DFT results

crystal & symmetry & method & remark & Pugh's ductility index (B/G) & longitudinal acoustic velocity [km/s] & speed of sound (transverse waves) [km/s] & mean sound speed [km/s] & Debye temp. [K] & amorphous limit of the lattice thermal conductivity [W m-1 K-1] \\
\hline
double perovskite Ca2ScTaO6 & - & r²SCAN & - & 1.72 & 7.40 & 4.23 & 4.70 & 608 & 1.7 \\
Zr3Fe4Si4 & Immm & r²SCAN & metallic, and in good metals electrons carry most of the heat & 1.58 & 6.70 & 3.92 & 4.35 & 528 & 1.3 \\
Ba7Pt5 & C2/m & r²SCAN & metallic, and in good metals electrons carry most of the heat & 2.55 & 2.54 & 1.29 & 1.45 & 131 & 0.26 \\
CaFeF5 & P21/c & r2SCAN+U & - & 1.93 & 5.44 & 3.01 & 3.35 & 412 & 1.1 \\
C8H14N4O & P-1 & r2SCAN+rVV10 & - & 1.98 & 3.91 & 2.15 & 2.40 & 352 & 1.1 \\
ScNi2Sn & P63/mmc & r²SCAN & metallic, and in good metals electrons carry most of the heat & 2.39 & 5.31 & 2.75 & 3.08 & 368 & 0.97 \\
DyCoSi & Pnma & r²SCAN & metallic, and in good metals electrons carry most of the heat & 1.55 & 4.62 & 2.72 & 3.02 & 353 & 0.86 \\
SrCaRu2Si2 & P4mm & r²SCAN & metallic, and in good metals electrons carry most of the heat & 1.33 & 4.67 & 2.86 & 3.16 & 338 & 0.75 \\
CeTeCl & Pnma & r2SCAN+rVV10 & - & 1.99 & 4.13 & 2.26 & 2.52 & 249 & 0.53 \\
SrGeO3 & P21/c & r²SCAN & - & 2.04 & 4.84 & 2.64 & 2.94 & 356 & 0.93 \\
LaZn2AlGe & P4/nmm & r²SCAN & metallic, and in good metals electrons carry most of the heat & 1.57 & 4.92 & 2.89 & 3.20 & 354 & 0.82 \\
Au2InAsSe4 & P1 & r2SCAN+rVV10 & - & 2.20 & 2.30 & 1.23 & 1.37 & 139 & 0.31 \\
Tl2Pt(CN)4 & P21/c & r²SCAN & - & 2.92 & 2.27 & 1.10 & 1.24 & 137 & 0.34 \\
InCr(BF4)F2 & P1 & r2SCAN+U & - & 1.72 & 2.84 & 1.63 & 1.81 & 212 & 0.53 \\
BiAl2S4 & P4/nnc & r²SCAN & - & 1.20 & 3.78 & 2.37 & 2.61 & 267 & 0.56 \\
YIr3Ga2 & P6/mmm & r²SCAN & metallic, and in good metals electrons carry most of the heat & 2.01 & 4.98 & 2.72 & 3.03 & 351 & 0.88 \\